Simulation summary

At the HSEsol level, Mg2CdTe3 (space group Cc) shows a net magnetization of 0.00 μB/atom.
At the r²SCAN+U level, ilmenite-type calcium metaplumbate (space group R-3) shows a net magnetization of 0.00 μB/atom.